First-principles data

We ran HSE06 ΔSCF on r²SCAN+rVV10 geometries on a surface N atom (bonded to 2 H and 2 Si; donating 2 H bonds to O; 1.3 Å below the adsorbate-free surface's top heavy atom) beside intact adsorbed WF6 on OH/NH-terminated β-Si3N4(0001) with 6.0 OH nm⁻² and 6.0 NH nm⁻² (adsorbed at a surface density of 0.67 × 10¹⁴ per cm²) (remark: its lab check passed, but had no case like this; the surface is metastable, as it has a lower form; a bond of the surface opens) and found that its BE(N 1s) relative to E_vac of the surface prior to adsorption (single-line experimental calibration) is 405.78 eV and its N 1s binding energy shift relative to the substrate peak is 2.88 eV.

We ran r²SCAN ΔSCF on r²SCAN+rVV10 geometries on an N atom (in NH; bonded to H, and to O of the surface; accepting an H bond from O) of reacted atomic N (turned into NH (with H from the slab, on O)) on amorphous Al2O3 with 7.2 OH per nm² (coverage 0.90 per nm²) (remark: its lab check passed, but had no case like this; one small patch, and a learned potential made the glass; the surface is metastable, as it has a lower form; other products may be lower; less sure, as electrons probably drifted into a level that the hole pulls down; about the mean of a spin-split line) and found that its BE(N 1s) relative to E_vac of the surface prior to adsorption (single-line experimental calibration) is 405.27 eV.